{"compound": "In2SSe", "space_group": "Pm", "system": "two-dimensional structure, 1 layer", "method": "HSE06@PBE", "calculated smallest direct gap [eV]": 2.549}
{"compound": "CoIn2Na3O6", "space_group": "C2/m", "method": "DFT-LDA", "remark": "doubtful", "m_h* (harmonic average over directions) [m_0]": 4.540}
{"compound": "CoIrSi2", "system": "(001)-oriented slab, about 9 Å thick, with Ru for the outermost Ir", "method": "WC", "density of states within about 0.2 eV of the Fermi energy [states/eV per atom]": 0.505}
{"compound": "InO3Sc", "space_group": "C2/m", "method": "vdW-DF-C09", "remark": "doubtful: it includes the strain energy of another functional's geometry", "enthalpy of formation [eV/atom]": -2.7}